DFT results

When a C atom (bonded to H and 2 C, and to Mo of the surface; one of 2 alike) of intact adsorbed CpH on bare Mo(110) (coverage 0.89 per nm²) is calculated with r2SCAN on r2SCAN+rVV10 geometries, the Bader charge of C (ground state) is -0.23 e, the Bader charge of C (with the core hole, counting its charge) is -1.25 e and the adsorbate's gain of Bader electrons with the core hole (which overstates the charge transfer) is 0.80.
When a C atom (bonded to O and Co, and to O of the surface) of intact adsorbed dicobalt hexacarbonyl tert-butylacetylene on bare α-Al2O3(0001) (coverage 0.73 per nm²) is calculated with r2SCAN on r2SCAN+rVV10 geometries (remark: a bond of the surface opens; less sure, as electrons probably drifted into a level that the hole pulls down), the Bader charge of C (with the core hole, counting its charge) is 0.48 e and the adsorbate's gain of Bader electrons with the core hole (which overstates the charge transfer) is 0.71.
We ran r2SCAN on r2SCAN+rVV10 geometries on a C atom (in CH3Zn; bonded to 3 H and Zn) of the adsorbed product of the step O-H* + ZnMe2 → O-ZnMe* + CH4 on hydroxylated wurtzite ZnO(0001), with 5.6 bridging OH per nm² (coverage 0.92 per nm²) (remark: the slab has an unscreened polarization field; the product may have lower forms) and found that its Bader charge of C (ground state) is -0.33 e, its Bader charge of C (with the core hole, counting its charge) is -1.18 e and its adsorbate's gain of Bader electrons with the core hole (which overstates the charge transfer) is 0.21.
When a C atom (bonded to 3 F and C; one of 2 alike) of intact adsorbed hexafluoroacetylacetone (enol) on clean GaN(101̄0) surface (adsorption density 1.01 nm⁻²) is calculated with r2SCAN on r2SCAN+rVV10 geometries (remark: at best metastable, as a reacted form is lower; less sure, as electrons probably drifted into a level that the hole pulls down), the Bader charge of C (with the core hole, counting its charge) is 0.90 e and the adsorbate's gain of Bader electrons with the core hole (which overstates the charge transfer) is 0.25.
We ran r2SCAN on r2SCAN+rVV10 geometries on a C atom (in C12H10Co2O6; bonded to H, 2 C and 2 Co) of reacted dicobalt hexacarbonyl tert-butylacetylene (rearranged) on bare AlN(10-10) (coverage 0.59 per nm²) (remark: other products may be lower) and found that its Bader charge of C (ground state) is -0.24 e.
When a C atom (bonded to 2 H and C, and to Si of the surface) of intact adsorbed C2H4 on (100)-oriented Si₀.₅Ge₀.₅ with a bare surface (tilted dimers, p(2×2) superstructure) (adsorption density 0.82 nm⁻²) is calculated with r2SCAN on r2SCAN+rVV10 geometries (remark: one random arrangement of the alloy), the Bader charge of C (ground state) is -0.62 e, the Bader charge of C (with the core hole, counting its charge) is -1.32 e and the adsorbate's gain of Bader electrons with the core hole (which overstates the charge transfer) is 0.43.
We ran r2SCAN on r2SCAN+rVV10 geometries on a C atom (in CF; bonded to F, and to O and Hf of the surface) of reacted CF2 (split into CF (on Hf and O) and F (on Hf)) on clean monoclinic HfO₂(1̄11) surface (adsorption density 0.76 nm⁻²) (remark: other products may be lower) and found that its Bader charge of C (ground state) is 1.23 e.
We ran r2SCAN on r2SCAN+rVV10 geometries on a C atom (in a molecule with no bond to the surface; bonded to N and 2 C; C-N 1.36 Å, C-C 1.40 to 1.41 Å) of intact adsorbed benzotriazole on Ru(0001), with a full layer of H in fcc hollows (coverage 0.99 per nm²) and found that its Bader charge of C (ground state) is 0.27 e.
We ran r2SCAN on r2SCAN+rVV10 geometries on a C atom (bonded to H, 2 C and Ir; one of 7 alike) of intact adsorbed (1,5-cyclooctadiene)(ethylcyclopentadienyl)iridium on Ir(111) with a quarter monolayer of O adsorbed at fcc hollows in a (2×2) pattern (adsorption density 0.98 nm⁻²) (remark: the hole is probably overscreened in this small cell; a charge-transfer final state, so the main line may lie higher) and found that its Bader charge of C (with the core hole, counting its charge) is -1.14 e and its adsorbate's gain of Bader electrons with the core hole (which overstates the charge transfer) is 0.55.
We ran r2SCAN on r2SCAN+rVV10 geometries on a C atom (bonded to 2 H, C and Si) of intact adsorbed Si(nPr)(OMe)3 on bare TiN(100) (coverage 0.56 per nm²) and found that its Bader charge of C (ground state) is -0.62 e.
When a C atom (in C4FeO4; bonded to O and Fe; one of 4 alike) of the adsorbed product of the step Fe(CO)5 → Fe(CO)4* + CO on α-cristobalite SiO₂ (101) with silanol number α_OH = 4.9 nm⁻² (single silanols) (adsorption density 0.61 nm⁻²) is calculated with r2SCAN on r2SCAN+rVV10 geometries (remark: the product may have lower forms; less sure, as electrons probably drifted into a level that the hole pulls down), the Bader charge of C (with the core hole, counting its charge) is 0.34 e and the adsorbate's gain of Bader electrons with the core hole (which overstates the charge transfer) is 0.11.
When a C atom (bonded to 3 H and N; one of 6 alike) of intact adsorbed SiMe(NMe2)3 on clean Cu(111) (adsorption density 1.14 nm⁻²) is calculated with r2SCAN on r2SCAN+rVV10 geometries, the Bader charge of C (ground state) is 0.28 e and the range of the initial-state C 1s shifts over the like atoms (highest less lowest) is 0.24 eV.
When Ge at the Si position complexed with P at the Si position in 4H-SiC (4H polytype, charge +1, on the Si site with 4 C at 1.89 to 1.90 Å and the Si site with 4 C at 1.88 to 1.89 Å, atom: C with 1 P at 1.81 Å, 2 Si at 1.91 Å and 1 Ge at 1.99 Å, 1.8 Å from the defect) is calculated with r2SCAN, the Bader charge of C (ground state) is -2.26 e and the change in the Bader charge of C (from the perfect crystal) is 0.51 e.
We ran r2SCAN on r2SCAN+rVV10 geometries on a C atom (in C9H24N3Zr; bonded to 3 H and C; one of 3 alike) of the adsorbed product of the step O-H* + Zr(NEtMe)4 → O-Zr(NEtMe)3* + HNEtMe on hydroxyl-covered hexagonal La₂O₃(0001) bearing 10.0 OH groups per square nanometer (adsorption density 0.83 nm⁻²) (remark: one of several forms of this termination; the surface is metastable, as it has a lower form; the product may have lower forms) and found that its Bader charge of C (ground state) is 0.03 e and its range of the initial-state C 1s shifts over the like atoms (highest less lowest) is 0.29 eV.
When a C atom (bonded to 3 H and C; C-C 1.53 Å) of intact adsorbed ZnEt2 on bare (101̄0) face of beta-Si₃N₄ (adsorption density 0.76 nm⁻²) is calculated with r2SCAN on r2SCAN+rVV10 geometries (remark: at best metastable, as a reacted form is lower), the Bader charge of C (ground state) is 0.03 e, the Bader charge of C (with the core hole, counting its charge) is -1.08 e and the adsorbate's gain of Bader electrons with the core hole (which overstates the charge transfer) is 0.15.
We ran r2SCAN on r2SCAN+rVV10 geometries on a C atom (bonded to H and 2 C, and to Al of the surface) of intact adsorbed CoCp(CO)2 on clean Al(111) (adsorption density 0.91 nm⁻²) (remark: partly dissociated, with a bond stretched by over 18%) and found that its Bader charge of C (ground state) is -0.49 e, its Bader charge of C (with the core hole, counting its charge) is -1.35 e and its adsorbate's gain of Bader electrons with the core hole (which overstates the charge transfer) is 0.61.